We ran HSE06 ΔSCF on HSE06+D3(BJ) geometries on an O atom (bonded to 1 H at 0.97 Å and 2 Hf at 2.11 to 2.16 Å; bonded to the added H; 0.8 Å into the amorphous HfO2 from the interface) at a Se vacancy with added 2 H (charge +2; 1.3 Å into the monolayer WSe2 from the interface) in a stack of amorphous HfO2 on monolayer WSe2 (remark: atoms' shifts narrowly missed their lab check; one small model of the interface) and found that its core-level O 1s binding-energy shift (relative to the mean line inside the amorphous HfO2 without the defect) is 1.78 eV.